Simulation summary

According to HSE06 on r2SCAN geometries, an O atom (of a hydroxyl; neighbours Zn at 2.03 Å (which has 4 O), In at 2.22 Å (6 O), In at 2.41 Å (5 O); H at 0.980 Å; 0.98 Å from the defect) at interstitial H (charge +1; as a hydroxyl; nearest metals In at 2.4 Å, Zn at 2.4 Å, In at 2.7 Å, Zn at 2.7 Å and In at 2.7 Å) in amorphous indium zinc oxide with an atomic In:Zn ratio of 1:1 (remark: such values missed their lab check; a learned potential made the glass) has a ¹⁷O quadrupolar coupling constant C_Q of -4.72 MHz and an EFG asymmetry parameter η of 0.36.
At the HISS + transition-state theory with a kT/h prefactor level, a missing O atom near the interface of Al2O3 on In0.5Ga0.5As(001) terminated by cations (5.8 Å into the amorphous Al2O3 from interface 1, the upper cation-terminated (001) face of In0.5Ga0.5As against Al2O3, total charge 0, reaction: the O vacancy + H2 → 2 H on its cations) (remark: one path at one site in one model; not checked against measurements) shows a log10(k_rev/s⁻¹) with zero-point energy correction at 125 °C of -14.4 and a log10(k_rev/s⁻¹) with zero-point energy correction at 400 °C of -3.0.
At the r2SCAN on HSE06 geometries level, Cr on Al's site in alpha-Al2O3 (R-3c) (charge -1, spin 2, about C1 symmetry, nucleus: Al with 6 O at 1.86 to 1.99 Å, 3.46 Å from the atom with the most spin) shows a ²⁷Al quadrupolar coupling constant of -3.99 MHz and a net spin within the atom's Voronoi cell of 0.003 electrons.
At the r2SCAN with semicore states level, a Ga atom (bonded to 5 O at 1.87 to 2.17 Å) in amorphous oxide with a metal composition of In:Ga:Zn = 3:2:1 (pristine, quenched model 6) (remark: such values missed their lab check; a learned potential made the glass; the sign means little, as η is near 1) shows a C_Q(⁷¹Ga) of -14.5 MHz.
At the G0W0@ωB97X-D3(BJ)//ωB97X-D3(BJ) level, gaseous InMe3(C2H4) (name: (ethylene)trimethylindium) (remark: not checked against measurements) shows a vertical ionization energy from occupied level 8 (counted from the HOMO, degenerate levels as one) of 20.2 eV, a vertical ionization energy from occupied level 9 (counted from the HOMO, degenerate levels as one) of 21.1 eV, a vertical ionization energy from occupied level 10 (counted from the HOMO, degenerate levels as one) of 23.2 eV, a vertical ionization energy from occupied level 11 (counted from the HOMO, degenerate levels as one) of 23.3 eV and a vertical ionization energy from occupied level 12 (counted from the HOMO, degenerate levels as one) of 25.3 eV.
At the r2SCAN+rVV10 level, the reaction GeH4(g) + Cl* → GeH3* + HCl(g) (exchange with a surface group; the two bonds swap partners) at a surface Ge atom on Ge(001)-(2×1)-Cl surface (2.56 nm² surface cell) (remark: not checked against measurements) shows an activation energy from the adsorbed state of 1.37 eV, a transition state energy with respect to the isolated reactants of 1.25 eV, a ΔE‡_rev (adsorbed products) of 1.36 eV and an overall reaction barrier, maximum energy rise from any state to a subsequent state, including product desorption of 1.37 eV.
According to HSE06, a Rh-on-La substitution in hexagonal lanthanum sesquioxide (#164) has a shortest Rh–O separation, defect charge +4 of 1.94 Å and a rhodium displacement from the lattice site in the +4 charge state of 0.45 Å.
According to r2SCAN on r2SCAN+rVV10 geometries, a free-standing (011) film of 8 cation layers cut from polar orthorhombic (Pca21) HfO2 (polar axis c, with 3 H2O taken up on each face per 37 Å² cell) (remark: the same calculation in r2SCAN+rVV10 missed its lab check; includes the effect of the field from its faces' net charge; the bare film is only metastable) has an energy of adsorption on the initially bare film, per H2O (negative when energetically favoured) of -1.453 eV.
According to r2SCAN on r2SCAN+rVV10 geometries, reacted ZnMe2 (split into CH3ClZn (with Cl from the slab, with no bond to the surface) and CH3 (on Si)) on Si(100)-(2×1), with one Cl on each dimer atom (coverage 0.85 per nm²) (remark: other products may be lower) has a vacuum level with the adsorbate relative to that of the adsorbate-free surface of -0.14 eV.
At the rev-vdW-DF2 level, an ordered monolayer of the alcohol C18H38O (R-OH → RO* + H*, R = octadecyl, H* on a surface anion) on uncovered (110) surface of TiO2 with the rutile structure (3.49 molecules per square nanometre, with 2 in the computational cell) (remark: not checked against measurements; sensitive to the slab's thickness; protons moved, so the layer isn't quite the equation's product) shows a grafting energy per molecule from the vapour onto the ungrafted surface (favourable when negative) of -2.65 eV and a monolayer formation energy per unit area from the uncoated surface and the gas (negative if favourable) of -9.3 eV/nm².
At the ωB97X-D3(BJ) level, gaseous SiH3OC(CH3)(O) shows a permanent dipole moment of 1.85 D.
At the r²SCAN level, an O atom (bonded to 1 In and 3 Ga; 3.22 Å from the defect) at interstitial H (charge -1; as H on metal; nearest metals Ga at 1.6 Å, Ga at 2.0 Å, Ga at 2.9 Å, Ga at 3.0 Å and In at 3.1 Å) in amorphous indium gallium oxide with an atomic In:Ga ratio of 1:2 (remark: such values missed their lab check; a learned potential made the glass; usually not the lowest form at this charge; the sign means little, as η is near 1) shows a ¹⁷O quadrupolar coupling constant C_Q of 3.22 MHz and an EFG asymmetry parameter η of 0.94.
At the optB88-vdW//rev-vdW-DF2 level, the reaction CHCHC* → CHC* + CH* on Ni-terminated δ-Ni2Si(100) (axes b < a < c) precovered with 15.3 Si per nm² (surface cell area 1.05 nm²) (remark: the same calculation in rev-vdW-DF2 missed its lab check on clean surfaces' barriers; the surface itself rearranges) shows an E_TS − E_IS, with the adsorbed reactant as initial state of 1.87 eV, a reverse activation barrier from the separately adsorbed products of 2.12 eV and a change in apparent activation energy relative to the clean surface, both measured from the gas phase of -0.27 eV.
According to LAK on r2SCAN geometries, an O atom (bonded to 2 Ga and 2 Zn at 1.84 to 2.06 Å) in amorphous Ga-Zn oxide (Ga:Zn = 1:1) (defect-free, quenched sample 8) (remark: such values missed their lab check; a learned potential made the glass) has a ¹⁷O quadrupolar coupling constant C_Q of -2.96 MHz.
According to r2SCAN+rVV10, an orthorhombic (Pca2_1) ZrO2(001) ferroelectric capacitor with W(110) electrodes at zero bias (8 cation planes thick, bcc W strained to fit the film, abrupt single-domain model, polarization counted from cubic fluorite, with 1/2 H added for each outermost cation at its top interface, polarized toward the top interface) (remark: not checked against measurements) has a change in electron barrier height at the top interface relative to the stoichiometric interface of -0.21 eV.
According to RPBE//r2SCAN+rVV10, the reaction PH2C(CH3)3(g) → PHC(CH3)3* + H* (dissociative adsorption; PHC(CH3)3 goes to the Al atom and H to the Sb atom) at two bonded surface atoms (bare Al and bare Sb) on clean AlSb(110) (1.61 nm² cell) (remark: not checked against measurements) has an E_ads before reaction (negative = bound) of -0.50 eV and an energy of the product relative to the separated reactants of 0.38 eV.